First-principles data

bare Ru(0001) surface, C atom (in C6H14N; bonded to 3 H and C; one of 4 alike) of the adsorbed product of the step SiH3(NiPr2) → SiH3* + NiPr2*, θ = 0.99 nm⁻² / PBEsol ΔSCF on r²SCAN+rVV10 geometries (remark: not checked against measurements; the product may have lower forms; a charge-transfer final state, so the main line may lie higher) / ΔBE(C 1s) vs. C bonded to 3 H and C in SiH3(NiPr2)(g) after adding Φ of the adsorbate-free surface: -0.45 eV
amorphous SiO2 surface at a coverage of 4.1 OH per nm², C atom (in a molecule with no bond to the surface; bonded to 3 H and C; one of 2 alike) of intact adsorbed 3-hexyne, θ = 0.69 nm⁻² / PBEsol ΔSCF on r²SCAN+rVV10 geometries (remark: not checked against measurements; one small patch, and a learned potential made the glass; the surface is metastable, as it has a lower form) / core-level C 1s binding-energy shift (relative to C bonded to 3 H and C in gaseous hexyne): -0.38 eV
F/Si(100)-(2×1) (1 ML, one F per dimer atom), C atom (in C4H10Ga; bonded to 3 H and C; one of 2 alike) of reacted GaEt3 (split into C4H10FGa (with F from the slab, with no bond to the surface) and C2H5 (on Si)), θ = 0.85 nm⁻² / HSE06 ΔSCF on r²SCAN+rVV10 geometries (remark: not checked against measurements; other products may be lower) / C 1s core-level shift (CLS) referenced to the C atom with 3 H and one C as neighbors in an isolated GaEt3 molecule: 0.24 eV
Mo(110)-(2×1)-O (θ = 1/2, 3-fold hollow sites), C atom (bonded to 3 C) of intact adsorbed benzaldehyde, θ = 0.89 nm⁻² / PBEsol ΔSCF on r²SCAN+rVV10 geometries (remark: not checked against measurements) / core-level C 1s binding-energy shift (relative to C bonded to 3 C in gaseous benzaldehyde, after adding the adsorbate-free surface's work function): -1.55 eV
amorphous Al2O3 surface at a coverage of 7.2 OH per nm², C atom (bonded to 3 H and Si; one of 3 alike) of intact adsorbed SiMe3(OH), θ = 0.90 nm⁻² / PBEsol ΔSCF on r²SCAN+rVV10 geometries (remark: not checked against measurements; one small patch, and a learned potential made the glass; the surface is metastable, as it has a lower form) / core-level C 1s binding-energy shift (relative to C bonded to 3 H and Si in gaseous SiMe3(OH)): 0.16 eV
Ir(111)-(2×2) with 0.25 ML of O in fcc sites, C atom (bonded to 3 H and Al; one of 2 alike) of intact adsorbed AlMe2Cl, θ = 0.98 nm⁻² / r²SCAN ΔSCF on r²SCAN+rVV10 geometries (remark: not checked against measurements; at best metastable, as a reacted form is lower) / C 1s binding energy shift relative to C bonded to 3 H and Al in gas-phase AlMe2Cl, with the work function of the adsorbate-free surface added: -1.75 eV / initial-state part of the C 1s shift (relative to C bonded to 3 H and Al in gaseous AlMe2Cl, after adding the adsorbate-free surface's work function): -0.13 eV / final-state (screening) part of the C 1s shift (relative to C bonded to 3 H and Al in gaseous AlMe2Cl, after adding the adsorbate-free surface's work function): -1.62 eV
hydroxylated monoclinic HfO2(-111), with 2.3 terminal OH and 2.3 bridging OH per nm², C atom (bonded to 3 H and C; one of 4 alike) of intact adsorbed Hf(NEtMe)4, coverage 0.76 per nm² / PBEsol ΔSCF on r²SCAN+rVV10 geometries (remark: not checked against measurements) / carbon 1s core-electron binding energy shift (ΔCEBE) from the C site with 3 H and one C as bonded neighbours in an isolated TEMAH molecule: -0.51 eV
bare a-InGaZnO4 surface, C atom (bonded to H and 2 C; one of 5 alike) of intact adsorbed aniline, θ = 0.86 nm⁻² / PBEsol ΔSCF on r²SCAN+rVV10 geometries (remark: not checked against measurements; one small patch, and a learned potential made the glass) / core-level C 1s binding-energy shift (relative to C bonded to H and 2 C in gaseous aniline, 1.39 and 1.40 Å from its heavy neighbours): 0.84 eV